Task: estimate the DFT (PBEsol) result for the (0001) surface plane of hexagonal manganese metal [P63/mmc, #194] (9.9 Å slab).
Answer: density of states within about 0.2 eV of the Fermi level 1.131 states/eV per atom

Q: What does DFT (PBEsol) give for trigonal ScYCSe [P-3m1, #164]?
A: The density of states within about 0.4 eV of the Fermi level is 0.136 states/eV per atom.

Task: estimate the HSE06 hybrid DFT result for orthorhombic Mo5RuPtAl intermetallic [Pmm2, #25].
Answer: density of states within about 0.4 eV of the Fermi level 0.460 states/eV per atom

Q: What does r2SCAN+SOC give for substitutional silicon on the gallium site (Si(Ga)) (site 2 of 3) in monoclinic Ga3In3PAs5 [Cm, #8] (substituted fraction x = 1/9) (remark: doubtful: it includes the strain energy of another functional's geometry)?
A: The substitution energy is 1.3 eV.

Q: What does OFR2 give for Ag3Al [P4/mmm]?
A: The density of states within about 0.4 eV of the Fermi level is 0.268 states/eV per atom.

Q: What does r2SCAN meta-GGA give for tetragonal yttrium scandium indium nitride YSc2In2N5 [I4/mmm, #139]?
A: The mean electron mass is 0.38 m_e.

Q: What does r2SCAN meta-GGA give for the (11-20) surface plane of hexagonal MnCuGa intermetallic [P-6m2, #187] (10.2 Å slab) (remark: doubtful: it includes the strain energy of another functional's geometry)?
A: The surface energy is 1.4 J/m2.

Q: What does GAM give for substitutional gallium on the zinc site (Ga(Zn)) (6-fold site) in hexagonal CaZn2 intermetallic [P63/mmc, #194] (substituted fraction x = 1/24)?
A: The density of states within about 0.4 eV of the Fermi level is 0.496 states/eV per atom.

Q: What does r2SCAN meta-GGA give for the (100) surface plane of tetragonal lutetium silver telluride LuAgTe2 [P-421m, #113] (3.4 Å slab)?
A: The surface energy is 0.6 J/m2.

Task: estimate the TM result for the neutral tellurium vacancy (V(Te)) (site 3 of 5) in monoclinic Sn2Ge4SeTe5 [Pm, #6] (24-atom simulation cell, with respect to the elemental phases) (remark: doubtful: it includes the strain energy of another functional's geometry).
Answer: defect formation energy 1.1 eV

Task: estimate the sX-LDA result for the (100) surface plane of orthorhombic potassium tin hydride KSnH [Ama2, #40] (7.0 Å slab) (remark: doubtful: it includes the strain energy of another functional's geometry).
Answer: surface energy 0.3 J/m2

Task: estimate the r2SCAN meta-GGA result for monoclinic hafnium zirconium titanium oxide HfZrTi2O8 [P2, #3].
Answer: mean electron mass 2.30 m_e

Q: What does revTPSS give for substitutional germanium on the aluminum site (Ge(Al)) (site 2 of 5) in monoclinic CoAl7 intermetallic [P2/m, #10] (doped with 3.57% germanium)?
A: The density of states within about 0.4 eV of the Fermi level is 0.447 states/eV per atom.

Task: estimate the HSE12+SOC result for Pt3ZnSb2 [Cmcm].
Answer: density of states within about 0.4 eV of the Fermi level 0.287 states/eV per atom

Q: What does rSCAN give for the neutral thallium vacancy (V(Tl)) in tetragonal thallium palladium bromide Tl2PdBr4 [P4/mmm, #123] (28-atom simulation cell, with respect to the elemental phases) (remark: doubtful: it includes the strain energy of another functional's geometry)?
A: The defect formation energy is 2.4 eV.

Q: What does r2SCAN meta-GGA give for tetragonal TaCo4Al3 intermetallic [I4/mmm, #139]?
A: The volume is 12 Å³/atom.

Task: estimate the DFT (PBEsol) result for the (110) surface plane of tetragonal CaLa5 intermetallic [P4/mmm, #123] (10.3 Å slab).
Answer: work function 2.9 eV

Q: What does DFT (PBEsol) give for monoclinic Fe2Pd8Al intermetallic [C2/m, #12] (remark: without LO-TO splitting)?
A: The top optical phonon is 266 cm-1.

Q: What does MACE-MPA-0 (machine-learned potential) give for substitutional chlorine on the oxygen site (Cl(O)) in rhombohedral strontium calcium iridium oxide Sr3CaIrO6 [R-3c, #167] (substituted fraction x = 1/24)?
A: The substitution energy is 1.8 eV.

Task: estimate the DFT (PBEsol) result for neutral zinc on the mercury site (Zn(Hg)) (site 2 of 2) in trigonal cadmium mercury zinc sulfide Cd3Hg2Zn3S8 [P3m1, #156] (48-atom simulation cell, with respect to the elemental phases).
Answer: defect formation energy -1.3 eV

Q: What does r2SCAN meta-GGA give for tetragonal Hf4RhZn intermetallic [P4/mmm, #123]?
A: The lattice constant a is 3.251 Å and the lattice constant c is 10.82 Å.

Task: estimate the DFT (PBEsol) result for the neutral titanium vacancy (V(Ti)) in tetragonal TiNb2Ga4 intermetallic [I4/mmm, #139] (28-atom simulation cell, with respect to the elemental phases).
Answer: defect formation energy 2.4 eV

Q: What does r2SCAN meta-GGA give for substitutional arsenic on the phosphorus site (As(P)) (next to 3 Mn and 6 Rh) in hexagonal manganese rhodium phosphide MnRhP [P-62m, #189] (substituted fraction x = 1/9)?
A: The lattice constant a is 6.249 Å, the lattice constant c is 3.609 Å, the mean distance from the doped site to its 9 nearest neighbours is 2.527 Å and the change in volume per atom is 1.532 %.

Q: What does r2SCAN meta-GGA give for the (001) surface plane of monoclinic Ag2Al intermetallic [C2/c, #15] (6.9 Å slab) (remark: doubtful)?
A: The density of states within about 0.2 eV of the Fermi level is 0.488 states/eV per atom.

Q: What does DFT (PBEsol) give for monoclinic indium vanadium oxide In2V2O7 [C2/m, #12]?
A: The shear modulus (Hill average) is 46.48 GPa, the Young's modulus (Hill average) is 125.7 GPa, the largest spin moment on one atom is 0.767 μB, the Poisson's ratio (Hill average) is 0.352, the longitudinal speed of sound in a polycrystal is 6.350 km/s and the transverse speed of sound in a polycrystal is 3.038 km/s.

Q: What does PBEsol+SOC give for HoH3O3 [P63/m]?
A: The largest spin moment on one atom is 3.753 μB and the largest orbital moment on one atom, in size is 4.107 μB.

Task: estimate the r2SCAN+rVV10 result for the (100) surface plane of tetragonal lead diselenide [I4/mcm, #140] (6.4 Å slab).
Answer: electron affinity 4.9 eV

Task: estimate the DFT-LDA result for tetragonal yttrium cobalt antimonide YCoSb2 [P4/nmm, #129].
Answer: density of states within about 0.4 eV of the Fermi level 0.642 states/eV per atom, spin polarisation near the Fermi level -6.96 % and largest spin moment on one atom 0.693 μB

Task: estimate the DFT (PBEsol) result for the (110) surface plane of tetragonal YInBi2 intermetallic [P4/mmm, #123] (5.9 Å slab).
Answer: work function 4.0 eV

Q: What does DFT (PBEsol) give for cubic ZrTaNi4 intermetallic [F-43m, #216]?
A: The volume is 13 Å³/atom.

Task: estimate the HSE06 hybrid DFT result for neutral tungsten on the molybdenum site (W(Mo)) in orthorhombic TaW5Mo2 intermetallic [Pbam, #55] (32-atom simulation cell, with respect to the elemental phases) (remark: doubtful: it includes the strain energy of another functional's geometry).
Answer: defect formation energy 0.1 eV

Q: What does HSE06 hybrid DFT give for the neutral rhodium vacancy (V(Rh)) (site 1 of 3) in tetragonal lanthanum rhodium aluminum germanide La2Rh4AlGe3 [P-4m2, #115] (supercell of 30 atoms)?
A: The density of states within about 0.4 eV of the Fermi level is 0.478 states/eV per atom.